Computed values

[LAK] TaNb2C3 (Immm), -2.25% uniaxial strain along [001]: average DOS within approximately ±0.2 eV of the Fermi level = 0.316 states/eV per atom